Relaxed structures from a DFT study of an O vacancy near the interface of amorphous La2O3 on amorphous HfO2

They can include metastable forms and reference structures, such as a clean host or a free molecule. Learned potentials proposed many of the starting structures, and made any amorphous part.

A periodic cell (Hf80La72O267, charge +1, net moment 1 μB), relaxed in HSE06:
419
Lattice="11 11 0 -11 11 0 0 0 24.8596" pbc="T T T"
La 1.871 9.461 0.039
La -9.063 9.145 0.093
Hf -1.223 7.215 0.326
O 4.401 17.169 0.272
Hf -1.468 18.097 0.297
O 4.428 6.163 0.355
O -2.804 13.227 0.393
O 8.253 13.207 0.363
La 1.19 15.825 0.368
La 1.163 4.777 0.451
La -3.429 10.547 0.839
O 0.453 18.43 0.831
O 0.632 7.588 0.872
La 7.567 10.584 0.902
O -10.291 10.813 0.861
O 0.654 11.098 0.883
La 4.543 13.005 1.002
La -6.535 12.887 1.079
La -3.33 4.439 1.323
O -2.183 8.56 1.393
O -2.218 19.569 1.377
O 0.274 2.926 1.523
O -5.105 8.595 1.521
O 0.23 14.159 1.452
O -1.379 5.629 1.582
O 5.845 8.542 1.591
La -3.588 15.27 1.636
O -1.757 16.726 1.767
O -8.155 8.46 2.066
O 2.568 9.391 2.138
O -4.956 11.515 2.282
O 5.972 11.546 2.383
O 4.06 14.58 2.548
O -6.415 14.559 2.594
La 3.982 16.9 2.722
O 1.636 5.48 2.807
O -4.597 5.787 2.92
La 4.135 5.79 2.959
La -10.211 11.695 2.971
O 1.512 16.623 2.958
La 0.964 11.527 3.107
O -7.736 11.718 3.082
La -6.408 9.708 3.154
La 0.752 18.803 3.227
La 4.571 9.657 3.337
O -4.513 16.732 3.34
La -3.246 18.658 3.284
La -3.149 7.711 3.358
La 1.111 7.843 3.404
O 9.422 11.15 3.407
O -2.839 3.541 3.452
La -0.32 4.163 3.574
O -1.314 11.186 3.565
O -2.834 14.355 3.604
La -0.397 15.058 3.592
La -3.372 12.102 4.049
La 7.622 12.358 4.03
O 3.336 11.495 4.181
O -1.089 7.643 4.363
O 3.398 7.621 4.444
O 1.067 20.862 4.403
O 1.104 2.5 4.481
O -4.234 9.407 4.481
O 1.078 13.493 4.539
O -1.299 18.721 4.511
La -7.373 13.561 4.569
O 6.393 8.858 4.694
O 1.054 9.845 4.67
La 3.52 13.745 4.702
La -4.464 4.652 4.974
O 4.191 16.118 4.981
O -7.017 8.342 5.056
O 4.242 4.777 5.192
O -5.114 13.133 5.354
La -4.375 15.365 5.414
O 5.889 13.438 5.507
O -3.622 6.627 5.722
La -1.074 9.982 5.709
La 9.902 9.962 5.659
O -0.794 4.267 5.804
O -0.824 15.289 5.84
O 8.44 11.743 6.132
La -8.289 10.289 6.162
O -2.493 11.797 6.229
La 2.673 10.565 6.306
La 2.705 6.282 6.515
La -5.132 8.344 6.46
O 0.836 18.5 6.535
La -1.355 6.409 6.572
O 0.722 7.401 6.579
La 2.829 17.407 6.597
O -8.1 12.785 6.72
La -1.254 17.412 6.683
La 0.61 2.53 6.845
La 5.696 7.939 6.78
O -3.671 17.174 6.774
O 2.851 12.902 6.889
La 0.499 13.633 6.955
O -5.859 10.439 7.142
O -10.366 10.746 7.084
O 5.147 10.243 7.215
O 0.561 10.828 7.248
La 6.6 12.049 7.452
La -4.318 12.167 7.494
O -1.87 8.67 7.639
O 1.758 4.409 7.678
O 1.741 15.515 7.73
O -1.685 19.712 7.694
O 3.213 8.403 7.765
O -7.837 8.592 7.839
O -4.591 14.458 7.919
O 4.457 5.689 8.055
O 4.505 16.581 8.08
La -7.085 14.352 8.298
La 0.684 8.724 8.498
La 3.964 14.343 8.455
La 0.713 19.848 8.518
O 6.497 13.96 8.794
O -1.427 5.851 8.866
O -1.415 16.694 8.927
O -5.054 8.075 9.101
O 6.062 7.937 9.158
La -3.674 16.177 9.184
O 0.51 2.257 9.283
La 4.376 9.78 9.434
La -6.563 9.945 9.373
O 0.307 13.36 9.417
O -3.529 11.053 9.534
O 7.507 11.09 9.495
O 4.369 12.12 9.648
O -6.476 12.329 9.587
La -3.292 4.756 9.682
La -2.907 8.768 9.667
La 8.166 8.91 9.717
La 0.492 4.773 9.91
O 2.112 10.178 9.945
La 0.632 15.92 9.912
O 1.62 7.004 10.009
O -8.821 10.271 9.983
O 1.791 18.035 10
La 3.84 6.439 10.089
La 4.097 17.622 10.059
La -1.295 11.795 10.212
La 9.703 12.015 10.221
O -0.719 9.536 10.346
O 2.844 3.976 10.416
O 2.829 14.788 10.443
O -0.659 20.657 10.369
O -1.683 3.477 10.627
La 2.102 12.319 10.719
La -8.862 12.364 10.734
O -5.145 15.163 11.015
La 6.083 12.814 11.175
O 5.8 15.121 11.246
La -4.842 12.856 11.271
O 3.884 8.473 11.548
O -7.042 8.568 11.58
O -3.212 17.027 11.641
O -3.239 6.017 11.726
La 1.351 19.825 11.747
La 1.304 8.788 11.759
O -2.619 12.246 12.107
O 8.31 12.234 12.099
O 0.088 1.328 12.213
O 0.074 12.281 12.237
O 7.707 9.549 12.299
O -3.293 9.579 12.335
O -0.21 18.125 12.346
O 0.893 4.658 12.435
O 4.363 5.837 12.387
O -0.253 7.123 12.4
O 3.814 12.633 12.361
O -7.141 12.655 12.361
O 0.889 15.636 12.42
O 4.368 16.903 12.395
Hf -4.633 16.156 12.726
La 3.084 3.871 12.83
La 3.135 14.871 12.81
La -1.364 3.238 12.933
Hf -4.657 5.171 12.888
La -1.291 14.18 12.953
La -2.358 7.694 13.136
La -2.345 18.657 13.096
O -8.951 10.736 13.193
O 2.04 10.705 13.183
Hf 4.213 7.659 13.347
O -3.771 14.358 13.291
Hf -6.786 7.708 13.364
O 7.224 14.357 13.39
O 2.2 7.472 13.583
Hf -2.945 11.023 13.618
Hf 8.031 11.006 13.591
O -4.95 11.821 13.576
O 6.018 11.776 13.579
O 2.203 18.507 13.585
O -4.791 7.217 13.709
O 6.215 7.181 13.655
Hf 0.706 6.165 13.83
Hf 0.722 17.175 13.805
Hf -7.115 11.385 13.992
Hf 3.887 11.368 13.983
Hf 0.414 0.561 14.134
O -1.13 9.895 14.149
O 9.864 9.884 14.128
Hf 0.446 11.535 14.166
O 4.384 9.417 14.399
O -6.592 9.455 14.431
O -1.439 1.482 14.53
O -1.41 12.516 14.544
O -5.763 15.38 14.464
O 5.192 15.374 14.497
O 1.29 2.299 14.609
O 1.288 13.302 14.594
O -0.432 4.574 14.746
O -0.435 15.565 14.718
O -3.126 5.854 14.85
O -3.092 16.871 14.838
O 2.367 5.021 14.886
Hf -4.713 13.515 14.926
Hf 6.277 13.467 14.943
O 2.362 16.036 14.877
O -0.694 18.242 15.02
O -0.716 7.246 15.052
O -6.818 13.015 15.052
O 4.172 12.996 15.052
O -3.362 8.974 15.45
O 7.633 8.957 15.434
O 4.437 7.042 15.468
O -6.567 7.068 15.499
Hf 6.538 7.119 15.73
O -3.513 11.787 15.657
O 7.466 11.779 15.658
Hf -4.459 7.14 15.776
O -8.309 10.886 15.889
O 2.668 10.87 15.864
Hf 1.105 3.713 15.988
O -2.96 14.328 16.049
Hf 1.111 14.717 15.971
O -2.941 3.316 16.068
Hf 4.121 4.886 16.111
Hf -1.303 8.944 16.08
Hf 4.098 15.914 16.125
Hf -1.299 19.941 16.054
O -0.03 0.038 16.192
Hf -1.626 5.467 16.163
O -0.037 11.038 16.209
Hf -1.613 16.471 16.153
Hf -7.072 9.122 16.418
Hf 3.922 9.104 16.395
O 5.086 11.006 16.436
O -5.901 11.037 16.462
Hf 9.262 12.447 16.66
Hf -1.74 12.459 16.689
O -5.563 14.043 16.848
O 2.898 3.431 16.862
O 0.384 5.659 16.896
O 5.444 14.013 16.862
O 2.899 14.438 16.855
O 0.398 16.665 16.881
Hf -4.19 10.282 17.024
Hf 6.807 10.258 17.01
O -2.337 7.212 17.066
O -2.3 18.214 17.058
O -0.332 2.898 17.171
O -5.094 5.58 17.214
O 2.213 8.383 17.198
O -5.263 8.476 17.215
O 5.729 8.456 17.189
Hf -7.242 12.541 17.162
Hf 3.759 12.534 17.153
O -0.336 13.924 17.157
O -5.084 16.584 17.202
O 2.212 19.389 17.196
O 8.803 10.444 17.416
O -2.196 10.45 17.43
O 3.335 6.033 17.628
Hf -9.571 10.366 17.552
Hf 1.433 10.361 17.553
O 3.326 17.046 17.649
O -0.169 8.964 17.747
O -0.17 19.963 17.729
Hf -3.912 14.677 17.857
Hf 7.096 14.661 17.857
O -9.159 12.388 18.045
O 1.838 12.399 18.017
O -2.271 15.903 18.038
O -2.271 4.904 18.051
O -7.525 10.335 18.247
O 3.473 10.349 18.234
O -3.132 12.835 18.199
O 7.895 12.825 18.206
Hf 1.423 6.592 18.306
Hf 1.413 17.617 18.3
O 1.413 4.511 19.008
Hf -6.184 6.254 18.98
Hf 4.808 6.254 18.974
O -4.768 10.326 18.974
O 6.216 10.318 18.959
O 1.404 15.518 19.008
O -0.898 1.054 19.124
O -0.919 12.082 19.08
O -6.392 12.705 19.127
O 4.599 12.703 19.13
Hf 0.562 2.635 19.175
Hf -2.131 6.54 19.197
O -2.541 8.523 19.239
O 8.452 8.517 19.233
Hf 0.558 13.639 19.161
Hf -2.133 17.538 19.186
Hf -1.173 10.04 19.319
Hf 9.835 10.017 19.321
O -4.173 6.529 19.648
O -0.158 6.96 19.638
O -10.087 10.312 19.565
O 0.902 10.368 19.559
O -4.177 17.527 19.64
O -0.164 17.976 19.637
O 4.418 4.563 19.852
Hf -6.544 10.812 19.93
Hf 4.449 10.81 19.931
O -4 14.441 19.858
O 7.005 14.424 19.858
O 4.423 15.566 19.856
O 2.704 6.643 20.078
O 4.76 7.944 20.085
O -6.24 7.954 20.075
Hf 6.656 8.641 20.141
O 2.694 17.652 20.085
Hf -4.337 8.639 20.152
O -1.066 3.303 20.322
Hf 8.43 12.868 20.337
O -1.071 14.315 20.307
Hf -2.583 12.891 20.353
Hf 2.416 4.684 20.838
O -2.523 10.795 20.781
O 8.462 10.768 20.777
O 1.696 13.619 20.843
Hf 5.236 13.847 20.789
Hf -5.771 13.859 20.801
Hf 2.401 15.687 20.826
O 1.704 2.629 20.853
O 3.137 9.665 21.123
O -0.669 9.144 21.224
O -7.86 9.669 21.151
O -0.675 20.141 21.247
O -1.943 5.881 21.288
O -1.956 16.902 21.276
O -5.279 9.977 21.388
O 5.717 9.98 21.392
O 0.624 5.224 21.497
Hf -9.789 9.97 21.476
Hf 1.215 9.97 21.456
O 0.622 16.244 21.505
O -6.891 12.077 21.637
O 4.108 12.071 21.65
O -4.308 12.716 21.643
O 6.697 12.69 21.63
Hf -7.415 7.666 21.829
Hf 3.577 7.665 21.846
O -3.436 7.973 21.802
O 7.52 7.981 21.803
Hf -0.189 7.044 21.925
Hf -0.214 18.052 21.932
O 3.702 14.509 22.04
O -7.302 14.507 22.071
Hf -0.877 4.053 22.284
Hf -0.902 15.066 22.266
O 6.11 15.243 22.296
O -4.932 15.273 22.291
O -1.918 2.211 22.409
O 1.522 8.147 22.385
O -1.931 13.233 22.409
O 1.516 19.146 22.431
Hf -3.657 5.964 22.478
Hf -2.423 9.609 22.523
Hf 8.546 9.591 22.529
Hf -3.69 16.966 22.465
O 2.97 5.859 22.581
O 2.972 16.861 22.579
O -5.641 6.698 22.657
O 5.334 6.717 22.707
O 1.123 11.412 22.74
O -9.936 11.464 22.685
Hf 2.437 13.052 22.849
Hf -8.558 13.047 22.855
Hf -6.034 10.731 23.097
Hf 4.986 10.727 23.112
O 0.651 14.154 23.347
O 0.63 3.133 23.383
O -2.607 4.411 23.418
O -1.273 8.141 23.358
Hf 7.275 13.584 23.449
O -2.636 15.431 23.368
O -1.337 19.104 23.35
Hf -3.767 13.622 23.484
Hf 4.465 4.787 23.647
O -6.912 8.833 23.634
Hf 4.484 15.794 23.582
O -0.376 5.808 23.663
O 4.063 8.863 23.652
O -0.428 16.77 23.668
O -4.32 9.455 23.802
O 6.65 9.47 23.845
O -1.926 10.793 23.946
O 9.027 10.772 23.966
O -7.656 11.594 24.099
O 3.39 11.641 24.15
O -4.964 11.992 24.189
O 6.068 12.005 24.195
O -3.611 6.625 24.415
O 3.082 14.447 24.43
O -3.62 17.668 24.403
O 3.056 3.439 24.475
La -0.527 1.44 24.584
Hf -5.32 7.759 24.608
Hf 5.64 7.764 24.633
La -0.597 12.585 24.636
O -5.156 14.644 24.735
O 5.861 14.652 24.748

A periodic cell (Hf80La72O267), relaxed in HSE06:
419
Lattice="11 11 0 -11 11 0 0 0 24.8596" pbc="T T T"
La -9.031 9.167 0.106
La 1.972 9.171 0.112
La 1.194 4.676 0.297
O 4.428 6.161 0.299
Hf -1.336 7.118 0.349
La 1.184 15.675 0.314
O 4.433 17.157 0.302
O -2.715 13.176 0.368
O 8.288 13.18 0.368
Hf -1.346 18.114 0.353
O 0.576 7.385 0.87
La -3.413 10.542 0.907
La 7.583 10.529 0.911
O -10.273 10.84 0.884
O 0.727 10.841 0.89
O 0.57 18.387 0.866
La -6.614 12.939 1.093
La 4.382 12.94 1.111
O -2.153 8.517 1.448
O 0.315 3.018 1.493
La -3.408 4.352 1.479
O 0.317 14.007 1.505
La -3.412 15.353 1.497
O -2.152 19.506 1.47
O -5.095 8.588 1.567
O 5.901 8.596 1.569
O -1.499 5.626 1.717
O -1.483 16.607 1.707
O -8.118 8.551 2.056
O 2.884 8.563 2.063
O -4.986 11.601 2.262
O 6.02 11.6 2.27
O 3.768 3.772 2.376
O 3.76 14.768 2.393
La 4.033 5.97 2.838
La 4.019 16.969 2.84
La 0.774 0.776 2.983
O -4.633 5.712 3.047
La 0.759 11.791 2.988
O -4.632 16.726 3.045
O -7.741 11.81 3.147
La -6.441 9.768 3.207
La 4.557 9.775 3.229
O 3.257 11.825 3.168
La 0.785 7.963 3.319
La 0.773 18.948 3.304
La -3.304 7.698 3.409
La 7.691 7.701 3.449
O -1.499 11.194 3.449
O -2.851 3.483 3.55
O 9.512 11.184 3.458
O -2.851 14.485 3.563
La -0.374 4.263 3.676
O 1.571 5.873 3.733
La -0.381 15.26 3.695
O 1.572 16.867 3.706
La -3.446 12.25 4.021
La 7.571 12.252 4.01
O 1 2.579 4.522
O -1.272 7.855 4.458
O -4.407 9.389 4.483
O 6.575 9.385 4.505
O -9.903 9.985 4.47
O 1.079 10.005 4.472
La -7.512 13.751 4.529
O -1.26 18.849 4.491
O 0.98 13.575 4.563
La 3.459 13.761 4.555
O 4.257 4.938 5.027
O -7.114 8.227 5.004
O 3.854 8.217 5.007
O 4.257 15.951 5.03
La -4.432 4.537 5.256
O -5.222 13.274 5.274
O 5.775 13.288 5.266
La -4.436 15.533 5.304
La -1.139 10.075 5.677
La 9.875 10.068 5.675
O -3.69 6.671 5.793
O -3.692 17.684 5.801
O -0.928 4.378 5.852
O -0.921 15.388 5.866
La -8.329 10.491 6.202
La 2.627 10.497 6.216
O 8.418 11.85 6.177
O -2.586 11.864 6.187
La 2.581 6.411 6.296
La 2.622 17.419 6.35
O 0.65 7.63 6.535
La -5.295 8.3 6.503
La 5.654 8.262 6.541
La -1.411 6.56 6.611
O 0.664 18.571 6.608
O -8.164 12.958 6.734
La -1.418 17.548 6.662
O 2.82 12.953 6.77
La 0.524 2.648 6.894
La 0.483 13.667 6.945
O -5.891 10.516 7.119
O 5.043 10.5 7.103
O -10.415 10.88 7.142
O 0.546 10.879 7.171
La 6.546 12.252 7.402
La -4.4 12.293 7.462
O 1.686 4.553 7.64
O -1.905 8.805 7.646
O 1.691 15.534 7.685
O -1.853 19.803 7.685
O -7.953 8.796 7.793
O 2.989 8.806 7.823
O -4.602 14.666 7.844
O 4.267 5.935 7.858
O 4.287 16.851 7.906
O 6.463 14.551 7.958
La -7.109 14.554 8.235
La 3.912 14.512 8.284
La 0.628 8.863 8.524
La 0.659 19.908 8.525
O -1.391 5.957 8.906
O -1.421 16.77 8.929
O -5.126 8.141 9.077
O 5.859 8.262 9.081
O 0.484 2.399 9.307
La -6.621 10.029 9.34
La 4.296 10.039 9.35
O 0.363 13.408 9.416
O 7.437 11.308 9.512
O -6.528 12.425 9.535
La -3.377 15.782 9.53
La -3.276 4.794 9.572
O -3.663 11.129 9.553
O 4.47 12.404 9.568
La -2.977 8.903 9.67
La 8.02 9.032 9.667
La 0.587 4.955 9.885
La 3.983 6.693 9.948
La 0.645 16 9.887
O 1.702 7.125 10.002
O -8.884 10.363 10.018
O 2.035 10.378 10.039
La 4.026 17.686 9.972
O 1.742 18.142 9.994
La -1.309 11.912 10.219
La 9.72 12.019 10.201
O 2.884 4.083 10.337
O -0.796 9.609 10.373
O 2.878 15.018 10.376
O -0.755 20.653 10.366
O -1.899 3.361 10.579
La -8.853 12.481 10.669
La 2.088 12.489 10.732
O -5.114 15.094 11.132
O 5.891 15.104 11.13
La -4.846 12.761 11.278
La 6.127 12.802 11.3
O -7.055 8.613 11.563
O 3.911 8.613 11.556
O -3.181 5.992 11.719
La 1.346 19.865 11.749
La 1.333 8.85 11.759
O -3.011 16.755 11.817
O -2.615 12.199 12.144
O 8.349 12.166 12.135
O 0.096 1.356 12.201
O 0.077 12.365 12.232
O 4.447 5.921 12.298
O -3.343 9.549 12.346
O 7.662 9.503 12.311
O 4.436 16.921 12.322
O 0.93 4.667 12.391
O -0.208 7.133 12.369
O -7.177 12.681 12.371
O 3.834 12.679 12.376
O 0.923 15.657 12.408
O -0.181 18.137 12.351
La 3.168 3.973 12.715
Hf -4.629 5.165 12.818
La 3.161 14.959 12.755
Hf -4.61 16.116 12.821
La -1.385 3.228 12.883
La -1.378 14.227 12.947
La -2.324 7.684 13.104
La -2.309 18.633 13.081
O -8.974 10.7 13.24
O 2.026 10.721 13.227
Hf -6.75 7.726 13.323
Hf 4.256 7.707 13.304
O 7.204 14.325 13.345
O -3.777 14.293 13.377
O 2.253 7.459 13.54
O 2.249 18.473 13.546
O 6.259 7.171 13.644
Hf 8.029 10.948 13.612
Hf -2.962 10.979 13.635
O -4.977 11.774 13.598
O 6.021 11.769 13.578
O -4.761 7.203 13.681
Hf 0.744 6.166 13.795
Hf 0.747 17.174 13.798
Hf -7.146 11.389 13.985
Hf 3.862 11.379 13.988
Hf 0.395 0.567 14.113
O -1.137 9.896 14.13
O 9.854 9.873 14.117
Hf 0.411 11.574 14.146
O 4.41 9.444 14.411
O -6.594 9.457 14.425
O -1.433 1.502 14.534
O -5.785 15.362 14.46
O 5.209 15.373 14.464
O 1.319 2.256 14.621
O -1.41 12.533 14.568
O 1.336 13.274 14.624
O -0.411 4.572 14.71
O -0.412 15.563 14.717
O -3.092 5.849 14.837
O 2.389 5.008 14.857
Hf 6.294 13.459 14.949
O 2.387 16.026 14.868
O -3.092 16.837 14.866
O -0.677 7.25 15.031
Hf -4.718 13.446 14.965
O -0.683 18.239 15.014
O -6.803 12.978 15.088
O 4.21 12.974 15.084
O 4.465 7.05 15.447
O 7.655 8.946 15.445
O -3.34 8.962 15.446
O -6.541 7.062 15.472
Hf -4.443 7.125 15.747
Hf 6.552 7.113 15.732
O 7.478 11.749 15.658
O -3.504 11.761 15.671
Hf 1.122 3.695 15.946
O -8.273 10.874 15.923
O 2.719 10.869 15.908
Hf 1.135 14.707 15.962
O -2.945 3.287 16.053
Hf 4.118 4.879 16.104
Hf -1.585 5.484 16.142
Hf -1.272 8.946 16.072
O -2.94 14.297 16.083
Hf 4.126 15.898 16.11
Hf -1.275 19.934 16.061
O -0.014 11.004 16.195
O 10.984 11.001 16.178
Hf -1.588 16.464 16.162
Hf -7.049 9.11 16.415
Hf 3.948 9.102 16.403
O -5.873 11.018 16.512
O 5.12 10.998 16.501
Hf 9.275 12.436 16.647
Hf -1.723 12.451 16.701
O 2.899 3.422 16.858
O 0.413 5.651 16.884
O -5.555 14.032 16.871
O 5.463 14.022 16.866
O 2.919 14.429 16.855
O 0.419 16.66 16.884
Hf -4.165 10.249 17.043
Hf 6.834 10.237 17.036
O -2.285 7.214 17.062
O -2.263 18.206 17.069
O -0.306 2.878 17.157
O -5.068 5.574 17.195
O -5.241 8.449 17.212
O 2.23 8.373 17.183
O 5.751 8.437 17.204
Hf -7.232 12.523 17.175
Hf 3.78 12.523 17.168
O -0.305 13.908 17.161
O -5.069 16.573 17.19
O 2.231 19.373 17.186
O -2.171 10.431 17.438
O 8.831 10.438 17.429
O 3.351 6.034 17.622
Hf -9.551 10.343 17.557
Hf 1.454 10.345 17.564
O 3.35 17.036 17.636
O -0.149 19.945 17.74
O -0.145 8.946 17.752
Hf -3.895 14.668 17.864
Hf 7.124 14.652 17.856
O -2.243 4.895 18.023
O 1.861 12.377 18.041
O -2.246 15.891 18.045
O -9.145 12.366 18.058
O -3.119 12.814 18.216
O 7.925 12.818 18.206
Hf 1.44 6.587 18.301
O -7.511 10.302 18.276
O 3.486 10.306 18.27
Hf 1.44 17.598 18.305
O 1.428 4.506 19.008
Hf -6.16 6.242 18.968
Hf 4.837 6.251 18.96
O -4.744 10.296 18.994
O 6.249 10.295 18.986
O 1.429 15.504 19.008
O -0.891 12.053 19.073
O -6.373 12.681 19.146
O 4.627 12.678 19.143
O -0.873 1.036 19.157
Hf 0.573 2.625 19.163
Hf -2.106 6.519 19.19
O 8.477 8.504 19.242
Hf 0.582 13.627 19.162
Hf -2.109 17.524 19.194
O -2.517 8.501 19.253
Hf -1.145 10.011 19.331
Hf 9.859 10 19.336
O -4.148 6.512 19.626
O -0.138 6.939 19.646
O -10.063 10.281 19.574
O 0.924 10.323 19.582
O -4.151 17.519 19.622
O -0.138 17.949 19.651
O 4.461 4.556 19.833
O 4.456 15.551 19.841
Hf -6.521 10.786 19.945
Hf 4.473 10.783 19.944
O -3.963 14.43 19.869
O 7.033 14.413 19.86
O 2.723 6.634 20.078
O -6.212 7.922 20.097
O 4.789 7.927 20.094
O 2.719 17.633 20.087
Hf -4.315 8.612 20.163
Hf 6.687 8.62 20.165
O -1.059 3.295 20.312
O -1.049 14.279 20.317
Hf 8.446 12.847 20.357
Hf -2.56 12.858 20.353
O 1.721 2.611 20.841
Hf 2.438 4.673 20.822
O 8.484 10.74 20.799
O -2.489 10.764 20.801
O 1.723 13.609 20.843
Hf -5.731 13.844 20.791
Hf 5.268 13.837 20.792
Hf 2.437 15.67 20.827
O -7.832 9.642 21.166
O 3.156 9.638 21.151
O -1.93 5.86 21.29
O -0.649 9.103 21.252
O -1.93 16.857 21.293
O -0.651 20.108 21.26
O -5.252 9.952 21.41
O 5.735 9.95 21.41
O 0.652 5.202 21.513
Hf -9.762 9.934 21.482
Hf 1.232 9.936 21.484
O 0.649 16.2 21.511
O -4.282 12.687 21.639
O 6.714 12.68 21.644
O 4.126 12.049 21.656
O -6.869 12.052 21.656
O -3.43 7.941 21.815
O 7.573 7.94 21.813
Hf -0.176 7.013 21.941
Hf -7.384 7.637 21.853
Hf 3.618 7.643 21.85
Hf -0.176 18.012 21.945
O -7.265 14.497 22.023
O 3.735 14.493 22.03
Hf -0.887 4.029 22.269
Hf -0.887 15.03 22.276
O -4.881 15.237 22.316
O 6.119 15.233 22.315
O -1.905 2.186 22.414
O 1.545 8.112 22.433
O -1.907 13.192 22.419
O 1.546 19.113 22.434
Hf -3.64 5.937 22.506
Hf -2.417 9.56 22.544
Hf 8.582 9.558 22.548
Hf -3.639 16.94 22.511
O 3.004 5.837 22.581
O 3 16.833 22.586
O -5.615 6.679 22.698
O 5.387 6.683 22.701
O -9.901 11.434 22.688
O 1.1 11.431 22.697
Hf -8.513 13.009 22.812
Hf 2.487 13.01 22.821
Hf -5.999 10.707 23.126
Hf 5.003 10.712 23.129
O 0.643 3.115 23.37
O -2.601 4.387 23.413
O -1.284 8.076 23.377
O 0.643 14.115 23.376
O -2.601 15.392 23.419
O -1.287 19.07 23.381
Hf -3.734 13.568 23.501
Hf 7.264 13.564 23.5
Hf 4.512 4.765 23.622
Hf 4.51 15.761 23.625
O -0.387 5.737 23.666
O -6.888 8.815 23.656
O 4.111 8.82 23.653
O -0.384 16.735 23.666
O -4.301 9.435 23.838
O 6.699 9.434 23.837
O -1.921 10.727 23.981
O 9.078 10.724 23.989
O -7.623 11.583 24.127
O 3.379 11.587 24.132
O -4.937 11.981 24.2
O 6.067 11.979 24.209
O 3.075 3.389 24.371
O 3.072 14.391 24.381
O -3.575 6.617 24.451
O -3.575 17.623 24.456
La -0.521 1.425 24.577
La -0.521 12.424 24.581
Hf -5.31 7.74 24.651
Hf 5.687 7.742 24.655
O -5.138 14.626 24.782
O 5.861 14.621 24.782
